Calculated properties

With DD-PBE0 on HSE06 geometries, we obtain for Y on Zr's site in ZrSiO4 (space group I41/amd) (charge +1, spin 1, about C1 symmetry, nucleus: O with 1 Si at 1.60 Å, 1 Zr at 2.17 Å and 1 Y at 2.34 Å, 3.15 Å from the atom with the most spin) a Fermi contact hyperfine coupling a_iso of ¹⁷O of -1.82 MHz, an A_dip(¹⁷O) (A∥ = A_iso + 2A_dip) of -5.96 MHz, a CQ(¹⁷O) of 3.53 MHz and a Voronoi spin population of the atom of 0.065 electrons.

With ωB97M-V//ωB97X-D3(BJ), we obtain for gaseous YCl3(PMe3) (name: trichloro(trimethylphosphine)yttrium) a r_rms of the orbital vacated on vertical ionisation of 2.2 Å.

With r²SCAN ΔSCF on r²SCAN+rVV10 geometries, we obtain for a surface O atom (bonded to Zn, and to Si of the adsorbate; 0.6 Å above the adsorbate-free surface's top heavy atom) beside the adsorbed product of the step SiCl3* → SiCl2* + Cl* (earlier: Si2Cl6 dissociates at its bond to SiCl3; SiCl3 = trichlorosilyl) on adsorbate-free wurtzite-type ZnO(10-10) (adsorbed at an areal density of 0.75/nm²) (remark: its lab check passed, but had no case like this; the product may have lower forms) an O 1s core-level binding energy (CLBE, from the surface's pre-adsorption vacuum level, aligned to one measured peak) of 535.93 eV, a binding energy offset of the oxygen 1s photoemission peak from the substrate's own peak of 0.46 eV, an O 1s BE shift from the substrate line (initial-state part only) of -0.22 eV and a final-state contribution to the O 1s core-level shift relative to the substrate peak of 0.68 eV.

With LAK on r²SCAN geometries, we obtain for an In atom (bonded to 6 O; 3.98 Å from the defect) at an O vacancy (charge +2; the missing O was bonded to 4 Zn; nearest metals Zn at 1.9 Å, Zn at 1.9 Å, Zn at 2.1 Å, Zn at 2.3 Å and Zn at 3.4 Å) in non-crystalline In-Zn oxide of metal composition In:Zn = 1:5 (remark: such values missed their lab check, which had only other elements; a learned potential made the glass; includes a lasting rearrangement of the glass; the sign means little, as η is near 1) a ¹¹⁵In C_Q of -68 MHz.

With rev-vdW-DF2, we obtain for H–O bond scission in adsorbed OH to give adatoms on carbon-precovered Rh(211) (7.5 C atoms/nm²) (A = 1.07 nm²) (remark: not checked against measurements; the surface itself rearranges; the search may have missed a lower arrangement of the layer; may include a further rebuilding of the surface) a ΔE of reaction with adsorbates at infinite separation of 0.09 eV.

With ωB97M-V//r²SCAN+rVV10, we obtain for the reaction NH3(g) → NH2* + H* (dissociative adsorption; NH2 goes to the Ga atom and H to the As atom) at two bonded surface atoms (bare Ga and bare As) on adsorbate-free GaAs(110) (surface supercell of 1.35 nm²) (remark: not checked against measurements) an E_ads of the unreacted molecule (negative = bound) of -1.33 eV and a reaction energy relative to the separated reactants of -0.21 eV.

Calculations on the recoil ejection of HfS from the surface of initially bare monoclinic HfO2(-111), then modified (O replaced by S: 6.9 per nm²) (kick along the outward normal to the group HfS as a whole with ligands that it shared with its neighbours, which has 4 Hf-S and 1 S-Hf bonds to the surface and whose Hf lies 1.21 Å below the highest atom, 1.31 nm² cell at 0 K, one trajectory after a recoil of 16.34 eV) with r²SCAN molecular dynamics yield an emission angle θ with respect to the surface normal as the HfS3 comes clear of 29 °, an in-plane translational energy of HfS3 on leaving the surface of 0.32 eV, an internal (rotational + vibrational) kinetic energy of the ejected HfS3 as it comes clear of 1.10 eV, a slab KE as the HfS3 fragment clears the surface of 1.20 eV and a maximum slab-atom displacement d_max as the HfS3 clears the surface of 0.89 Å.

With r²SCAN + one-dimensional multiphonon theory with HSE06 coupling, we obtain for Re replacing Ga (ReGa) in beta-gallium(III) oxide (6-fold O-coordinated Ga site, mean distance 2.00 Å, total magnetic moment 2 μB for q = +2 and 3 μB for q = +1) (remark: the host also self-traps holes; from an extrapolated curve; other routes probably dominate; the repulsion is overstated; such values missed their lab check badly, and real capture can be far faster) a hole capture cross section by direct multiphonon emission at room temperature for the defect in charge state +1 of 1.1e-22 cm².

With HSE06 hybrid DFT, we obtain for an adatom of In on free-standing monolayer 1T-HfSe2 (remark: a shallow level, mostly set by the cell's size; depends on the cell's size; such values missed their lab check) a (1+/0) charge transition level above the VBM of 1.12 eV, a donor ionization energy (1+/0) of 0.24 eV and a charge-state transition energy E(+1/0) on the absolute vacuum scale of -5.02 eV.

Calculations on an O atom (bonded to 1 Ga and 3 Zn; 3.16 Å from the defect) at an O vacancy with one H 2.6 Å away (charge -1; as H on metal; the missing O was bonded to 4 Zn; the metals nearest to the vacant site are Zn at 1.5 Å, Zn at 1.6 Å, Zn at 1.8 Å, Zn at 2.1 Å and Zn at 3.5 Å) in non-crystalline Ga-Zn oxide of metal composition Ga:Zn = 1:2 with LAK on r²SCAN geometries (remark: such values missed their lab check; a learned potential made the glass; metals trap two of the electrons, and in HSE06 such forms are almost never as stable as charge +1) yield a ¹⁷O QCC (C_Q) of -2.07 MHz.

With r2SCAN meta-GGA, we obtain for Pca2₁ ZrO2 with 6.25% Ga on cation sites, compensated by vacancies on 1.56% of O sites ((001) film, -2% biaxial strain, Zr30Ga2O63 SQS cell, homogeneous polarization switching with polar and spacer layers interchanged) (remark: not checked against measurements) an energy difference between the reversed and initial states at fixed dopant positions of 28.3 meV per formula unit and a half of the polarisation reversal 2P_s along the c-axis of 48.0 μC cm⁻².

With RPBE ΔSCF on r²SCAN+rVV10 geometries, we obtain for a C atom (bonded to H, N and 2 C; one of 2 alike) of intact adsorbed SiH3(NiPr2) on Mo(110) slab with a p(2×1) array of O adatoms in threefold-coordinated hollows (½ monolayer) (adsorbed at an areal density of 0.89/nm²) (remark: not checked against measurements; at best metastable, as a reacted form is lower; the hole is probably overscreened in this small cell) a core-level C 1s binding-energy shift (relative to C bonded to H, N and 2 C in gaseous SiH3(NiPr2), after adding the adsorbate-free surface's work function) of -0.18 eV.

Calculations on gaseous SnCl3(OSiMe3) (name: trichloro(trimethylsiloxo)tin) with G0W0@ωB97X-D3(BJ)//ωB97X-D3(BJ) (remark: not checked against measurements) yield an electron binding energy of occupied level 8, numbered downward from the highest with degenerate levels taken together of 14.4 eV, an electron binding energy of occupied level 9, numbered downward from the highest with degenerate levels taken together of 14.7 eV, an electron binding energy of occupied level 10, numbered downward from the highest with degenerate levels taken together of 14.9 eV, an electron binding energy of occupied level 11, numbered downward from the highest with degenerate levels taken together of 16.1 eV, an electron binding energy of occupied level 12, numbered downward from the highest with degenerate levels taken together of 17.8 eV and an electron binding energy of occupied level 13, numbered downward from the highest with degenerate levels taken together of 22.3 eV.

Calculations on SiMe3Cl adsorbed on bare IrO2(110) (coverage 0.83 per nm², intact) with r²SCAN+rVV10 (remark: the thin slab distorts; at best metastable, as a reacted form is lower in r2SCAN+rVV10) yield a substrate deformation energy E_def,sub of 0.17 eV, an energy cost of distorting the adsorbate from its free geometry to its adsorbed geometry of 0.26 eV, an interaction energy of the deformed adsorbate and surface of -2.59 eV and a nonlocal dispersion component of E_ads of -0.56 eV.

Calculations on an intermediate of the gas-phase ligand exchange Pt(acac)2 + BCl3 → Pt(acac)Cl + BCl2OC(CH3)(CHC(CH3)(O)) (singlet, with both the old and the new bonds; acac: acetylacetonate) with PW6B95-D3(BJ)//ωB97X-D3(BJ) (remark: not checked against measurements) yield a ΔH(298 K) relative to separated reactants of -27.7 kJ mol⁻¹.

With r²SCAN ΔSCF on r²SCAN+rVV10 geometries, we obtain for an F atom (in F5Mo; bonded to Mo; one of 2 alike) of reacted MoF6 (split into F5MoO (with O from the slab, on In) and F (on In)) on In2O3(111) (bixbyite, clean surface) (adsorbed at an areal density of 0.56/nm²) (remark: its lab check passed, but had no case like this; other products may be lower; less sure, as electrons probably drifted into a level that the hole pulls down) a F 1s core-level binding energy (CLBE, from the surface's pre-adsorption vacuum level, aligned to one measured peak) of 691.17 eV.

Calculations on the reaction Ge-S + H2 → Ge-H + H-S of one molecule with one Ge-S bond in a-GeS2 (a single typical 2.22 Å bond between the attacked Ge (bound to 4 S) and the leaving S (bound to 2 Ge, bond angle 106°)) with PBE0-D3(BJ) on r²SCAN+rVV10 geometries (remark: not checked against measurements; a learned potential made the glass) yield a reactant complex energy with respect to the isolated molecule and the empty glass of -0.13 eV.

Calculations on the reaction Co(EtCp)* → Co(cyclo[C(CHCH3)CHCHCHCH])* + H* on Co/Si-terminated CoSi2(110) with harmonic transition-state theory on rev-vdW-DF2 (remark: this method missed its lab check on barriers) yield a decadic logarithm of the forward rate coefficient in s⁻¹ at 200 °C of 7.5, a decadic logarithm of the forward rate coefficient in s⁻¹ at 300 °C of 8.4 and a decadic logarithm of the forward rate coefficient in s⁻¹ at 400 °C of 9.0.

Calculations on Cl on O's site in cubic Y2O3 (space group Ia-3) (charge -1, spin 1, about C1 symmetry, nucleus: Cl with 4 Y at 2.54 to 2.75 Å and 2 O at 2.90 Å, part of the defect, 2.66 Å from the atom with the most spin) with HSE06 hybrid DFT (remark: the isotropic part lacks core polarization; in a test radical the isotropic part was over 25% off the all-electron value) yield a chlorine-35 hyperfine interaction principal value closest to zero of 5.84 MHz, a ³⁵Cl A-tensor eigenvalue with the middle absolute value of 5.97 MHz and a chlorine-35 hyperfine interaction principal value of greatest magnitude of 6.98 MHz.

Calculations on a neutral Zn atom on Ga's site in bare (110) face of GaAs with +3.0% strain parallel to the surface (surface supercell of 1.44 nm²) with rev-vdW-DF2//r²SCAN+rVV10 (remark: r2SCAN+rVV10 missed its lab check) yield a segregation energy from the 6th layer to the outermost layer, negative when segregation is favoured of -0.07 eV, a segregation energy from the sixth atomic layer to the second atomic layer, negative if favourable of 0.02 eV, an E_seg (layer 6 → layer 3), negative if favorable of -0.03 eV and an energy change on moving the atom from the sixth to the fourth layer of -0.01 eV.

With DFT (PBEsol), we obtain for Ni-site Al at the commensurate NiAl(110)/3C-SiC(111) heterointerface, Si-terminated on the SiC side (SiC strained 1.4% and -0.6% to fit a 10:14 surface-cell match at 10.9°, antisite density one per 1.16 nm²) (remark: the same calculation in r2SCAN missed its lab check; an idealized interface, with no sites tried inside the SiC; includes a transfer of charge that parted faces wouldn't have) a Rice–Wang strengthening energy per antisite atom on the SiC fracture surface (positive if strengthening, negative if embrittling) of -1.34 eV.

Calculations on CH2C adsorbed on Al-terminated Al3Ti(110) precovered with 10.7 C per nm² (1.4 nm² cell) with optB88-vdW//rev-vdW-DF2 (remark: the same calculation in rev-vdW-DF2 missed its lab check on clean surfaces; the surface itself rearranges; the layer rearranges into a lower form than its reference; the layer has a lower arrangement that the search missed; may include a further rebuilding of the surface) yield a ΔE_form (ref. CH4(g) and H2(g)) of 1.55 eV.

Calculations on an O atom (bonded to 2 Ga and 2 Zn; 3.02 Å from the defect) at an O vacancy (charge +2; the missing O was bonded to 4 Zn; nearest metals Zn at 2.3 Å, Zn at 2.5 Å, Zn at 2.7 Å, Zn at 2.7 Å and Ga at 3.3 Å) in amorphous Ga-Zn oxide (Ga:Zn = 1:1) with r2SCAN meta-GGA (remark: such values missed their lab check; a learned potential made the glass) yield a ¹⁷O QCC (C_Q) of 2.64 MHz and a quadrupolar asymmetry parameter ηQ of 0.45.

Calculations on a Hf atom (bonded to 6 O at 2.03 to 2.22 Å; 4.9 Å from the defect's centre; 3.2 Å into the amorphous HfO2 from the interface) at interstitial O (charge 0; 0.7 Å into the amorphous SiO2 from the interface) in a stack of amorphous HfO2 on an amorphous SiO2 substrate with r²SCAN ΔSCF on HSE06 geometries (remark: atoms' shifts narrowly missed their lab check; one small model of the interface; includes a wider rearrangement of the stack; atoms move off their sites; the frozen core made Hf's shifts 21% too large in test molecules) yield a Hf 4f binding energy shift relative to the average inside the defect-free amorphous HfO2 of 0.65 eV.